Computed values

Q: What does r2SCAN+rVV10 give for the reaction Si-H* + HfCp2Me2 → Si-Hf(C5H5)2Me* + CH4 (HfCp2Me2 = bis(cyclopentadienyl)dimethylhafnium) on Si(100)-(2×1), with one H on each dimer atom (1.18 nm² cell)?
A: The interatomic distance across the newly formed Hf–Si bond in the relaxed product is 2.81 angstrom.